When ScAgPdIn [I4̄m2] (at the lattice parameters of ScIrPdIn) is calculated with HSE06, the calculated band gap is 0.00 eV.

We ran mTASK on SnS₂ [R3̄m] and found that its calculated direct gap E_g,dir is 2.698 eV. When SnS2 (CdI2 type, P-3m1) is measured, the smallest direct gap is 2.88 eV (single crystal, forbidden direct transitions, optical absorption).